Calculated properties

Crystal & Space group & System & Method & Remark & Result \\
\hline
PrRu4As12 & Im-3 & - & r2SCAN meta-GGA & doubtful: the cell isn't fully relaxed & density of states N(E) averaged over approximately E$_{F}$ ± 0.4 eV 0.544 states/eV per atom; spin polarisation of the electronic states near the Fermi level 49.11 %; maximum local spin moment 2.240 Bohr magnetons \\
NbNi$_{2}$Al & P4/mmm & Au$_{Ni}$, 5% Au doping & HSE06 hybrid DFT & - & density of states N(E) averaged over approximately E$_{F}$ ± 0.4 eV 0.494 states/eV per atom \\
4H-BaCrO$_{3}$ & P6$_{3}$/mmc & V$_{Cr}^{0}$, 40 atoms/cell & r2SCAN meta-GGA & not the ground state & density of states N(E) averaged over approximately E$_{F}$ ± 0.4 eV 0.346 states/eV per atom; spin polarisation of the electronic states near the Fermi level 99.42 %; total spin moment m$_{s}$ of the cell 10 Bohr magnetons; maximum local spin moment 1.998 Bohr magnetons \\
HfSTe & P3m1 & - & optB86b-vdW & - & density of states N(E) averaged over approximately E$_{F}$ ± 0.4 eV 0.246 states/eV per atom \\
Ti4Ta3NbC8 & P-1 & neutral Nb-on-Ta antisite (site 1 of 2), 32-atom cell & r2SCAN meta-GGA & - & density of states N(E) averaged over approximately E$_{F}$ ± 0.4 eV 0.290 states/eV per atom \\
L12 TiAl$_{3}$ & - & Si$_{Al}$, on 1 of 48 sublattice sites & DFT (PBEsol) & - & density of states N(E) averaged over approximately E$_{F}$ ± 0.4 eV 0.547 states/eV per atom \\
A15 Mo$_{3}$Ge & - & Ta$_{Mo}$, on 1 of 24 sublattice sites & DFT (PBEsol) & - & density of states N(E) averaged over approximately E$_{F}$ ± 0.4 eV 0.495 states/eV per atom \\
SrMg$_{2}$AuGa & I4mm & Mg$_{Ga}^{0}$, 25 atoms/cell & OFR2 & - & density of states N(E) averaged over approximately E$_{F}$ ± 0.4 eV 0.550 states/eV per atom \\